alpha-B₆O / the RPA on formation and cohesion (on r²SCAN's orbitals) / RPA formation energy -0.75 eV atom⁻¹ / atomisation energy per atom within the random phase approximation (RPA) 5.90 eV atom⁻¹
half-Heusler LiCaAs / the RPA on formation and cohesion (on r²SCAN's orbitals) (remark: from grey As) / RPA formation energy -1.07 eV atom⁻¹
Cu₂BeGeS₄ in I-42m, #121 / the RPA on formation and cohesion (on r²SCAN's orbitals) / RPA formation energy -0.64 eV atom⁻¹ / atomisation energy per atom within the random phase approximation (RPA) 3.70 eV atom⁻¹
Zr₃Al₃C₅ in P6₃/mmc, #194 / the RPA on formation and cohesion (on r²SCAN's orbitals) (remark: from hcp Zr) / RPA formation energy -0.729 eV atom⁻¹
PdSn in Pm-3m, #221 / the RPA on formation and cohesion (on r²SCAN's orbitals) (remark: from white Sn) / RPA formation energy -0.43 eV atom⁻¹
tetragonal scheelite BiVO₄ / the RPA on formation and cohesion (on r²SCAN's orbitals) / RPA formation energy -2.00 eV atom⁻¹
K₂BaTa₂O₇ in I4/mmm, #139 / the RPA on formation and cohesion (on r²SCAN's orbitals) / RPA formation energy -2.971 eV atom⁻¹
KLi₂As in Pmmn, #59 / the RPA on formation and cohesion (on r²SCAN's orbitals) (remark: from grey As) / RPA formation energy -0.707 eV atom⁻¹
As2TeSe2 in P21/c / the RPA on formation and cohesion (on r²SCAN's orbitals) / RPA formation energy -0.11 eV atom⁻¹ / atomisation energy per atom within the random phase approximation (RPA) 2.63 eV atom⁻¹
MoCoB in Pnma, #62 / the RPA on formation and cohesion (on r²SCAN's orbitals) (remark: from ferromagnetic hcp Co) / RPA formation energy -0.40 eV atom⁻¹
Ca₂Pt₃O₈ in R-3m, #166 / the RPA on formation and cohesion (on r²SCAN's orbitals) / RPA formation energy -1.49 eV atom⁻¹ / atomisation energy per atom within the random phase approximation (RPA) 4.53 eV atom⁻¹
AgCdVO4 in Cmcm / the RPA on formation and cohesion (on r²SCAN's orbitals) / RPA formation energy -1.65 eV atom⁻¹
Hf₃SiO₈ in I-42m, #121 / the RPA on formation and cohesion (on r²SCAN's orbitals) / RPA formation energy -3.56 eV atom⁻¹ / atomisation energy per atom within the random phase approximation (RPA) 7.16 eV atom⁻¹
ThFeAl₄ in Pmma, #51 / the RPA on formation and cohesion (on r²SCAN's orbitals) / RPA formation energy -0.42 eV atom⁻¹
gibbsite (Al(OH)₃) / the RPA on formation and cohesion (on r²SCAN's orbitals) / RPA formation energy -1.90 eV atom⁻¹ / atomisation energy per atom within the random phase approximation (RPA) 4.41 eV atom⁻¹; vs experiment: formation enthalpy -2586.7 kJ/mol for Al2O3(H2O)3 (gibbsite/bayerite, 298.15 K), cohesive energy 716.42 kcal/mol (enthalpy of atomisation at 298.15 K)
TiNb₁₂Al₃ in Pmmm, #47 / the RPA on formation and cohesion (on r²SCAN's orbitals) (remark: from hcp Ti) / RPA formation energy -0.16 eV atom⁻¹